Calculated properties

crystal & symmetry & method & lowest optical phonon frequency at Γ (imaginary shown as negative) [1/cm] \\
\hline
Ti4FeAu3 & P4/mmm & MACE-MPA-0 (machine-learned potential) & 41.68 \\
NbPt$_7$ & Fm-3m & PET-OMat-S (machine-learned potential) & 53.11 \\